DFT results

With DFT (PBEsol), we obtain for a MoRuAl₄(010) slab [Cmmm, No. 65] (film thickness 12.7 Å) an average distance from each atom to its closest neighbor of 2.577 Å, an extent of the slab's atomic coordinates along the surface normal of 10.99 Å and a separation of the closest pair of atoms of 2.531 Å.